{"compound": "AlN2Sc3", "space_group": "P63/mmc", "system": "neutral Al monovacancy, 48-site supercell, all Δμ = 0 relative to the elemental phases", "method": "PET-OMat-S (machine-learned potential)", "formation energy [eV]": 1.78}
{"compound": "TaTi2C2Si", "space_group": "P-3m1", "system": "neutral C interstitial, 48-atom cell, from the pure elements", "method": "PET-OMat-S (machine-learned potential)", "formation energy [eV]": 0.76}
{"compound": "Ga2La2Ni3", "space_group": "P21/m", "system": "neutral La monovacancy (12-fold site), 28-site supercell, all Δμ = 0 relative to the elemental phases", "method": "optPBE-vdW", "remark": "doubtful: it includes the strain energy of another functional's geometry", "formation energy [eV]": 2.45}
{"compound": "Al3Co3Ti2", "space_group": "P4mm", "system": "neutral Co monovacancy (next to 2 Al, 6 Co and 4 Ti), 32-site supercell, all Δμ = 0 relative to the elemental phases", "method": "r2SCAN meta-GGA", "formation energy [eV]": 1.32}
{"compound": "Ga6PtSr", "space_group": "P4/mmm", "system": "neutral H in an interstitial position, 32-site supercell, all Δμ = 0 relative to the elemental phases", "method": "DFT (PBEsol)", "formation energy [eV]": 0.42}
{"compound": "Al3IrPt2", "space_group": "I4/mmm", "system": "neutral Ir antisite on the Pt site (next to 8 Al and 4 Ir), 24-site supercell, all Δμ = 0 relative to the elemental phases", "method": "r2SCAN+D3(BJ)+SOC", "remark": "doubtful: it includes the strain energy of another functional's geometry", "formation energy [eV]": 0.04}
{"compound": "MoNb2TaW4", "space_group": "Pmmm", "system": "neutral Mo monovacancy, 32-site supercell, all Δμ = 0 relative to the elemental phases", "method": "r2SCAN meta-GGA", "formation energy [eV]": 3.75}
{"compound": "In3Ga2Al3As8", "space_group": "P222", "system": "neutral In vacancy (site 2 of 3), 32-atom cell, from the pure elements", "method": "DFT (PBEsol)", "formation energy [eV]": 3.29}
{"compound": "AgSeTeY", "space_group": "Cmm2", "system": "neutral Se antisite on the Ag site, 32-site supercell, all Δμ = 0 relative to the elemental phases", "method": "DFT (PBEsol)", "formation energy [eV]": 0.90}
{"compound": "VPt4Ni3", "space_group": "I4/mmm", "system": "neutral H interstitial, 32-atom cell, from the pure elements", "method": "HSE06 hybrid DFT", "remark": "doubtful: it includes the strain energy of another functional's geometry", "formation energy [eV]": 0.40}
{"compound": "BrLa5Sn3", "space_group": "P63/mcm", "system": "neutral La monovacancy (7-fold site), 36-site supercell, all Δμ = 0 relative to the elemental phases", "method": "DFT (PBEsol)", "formation energy [eV]": 2.37}
{"compound": "Al16Ir7Ti6", "space_group": "Fm-3m", "system": "neutral Ti monovacancy, 29-site supercell, all Δμ = 0 relative to the elemental phases", "method": "r2SCAN meta-GGA", "formation energy [eV]": 2.59}